Ca4MnO5 [R-3m, No. 166] (temperature: 300, grain: 50, mass of: Mn, mass: 40.1) was studied in Boltzmann equation in r²SCAN, with Mn's mass set to 40.1 (remark: without scattering by spins), where its κ_l,avg (300 K, BTE, r2SCAN, mass of one element modified) equals 6.44 W/m·K, its phonon thermal conductivity κ_ph in the highest-κ direction at 300 K, from the Boltzmann equation with r2SCAN and a modified mass for one element equals 7.12 W/m·K, its κ_lat along the lowest-conductivity axis (T = 300 K, BTE, r²SCAN, mass of one atomic species changed) equals 5.10 W/m·K, its lattice thermal conductivity anisotropy κ_max/κ_min at 300 K with one element's mass changed (BTE, r2SCAN) equals 1.39, its mean phonon thermal conductivity of the isotopically pure crystal at 300 K from the Boltzmann transport equation in r2SCAN, with the mass of one element altered equals 6.53 W/m·K and its lattice thermal conductivity along the a axis at 300 K from the Boltzmann transport equation in r2SCAN with the atomic mass of one element changed equals 7.12 W/m·K.